{"formula": "amorphous HfO2 with 6.7 F per nm²", "case": "surface Hf atom (bonded to 4 O and 2 F, and to Cl of the adsorbate; 3.2 Å below the adsorbate-free surface's top heavy atom) beside intact adsorbed HfCl4, coverage 0.84 per nm²", "xc": "r²SCAN ΔSCF on r²SCAN+rVV10 geometries", "remark": "its lab check passed, but had no case like this; one small patch, and a learned potential made the glass; the surface is metastable, as it has a lower form; its calibration, in a metal, may not carry over; a bond of the surface opens; less sure for a transition metal in a compound", "Hf 4f7/2 BE (vs. E_vac of the adsorbate-free surface, one-point calibration to experiment) [eV]": 22.70}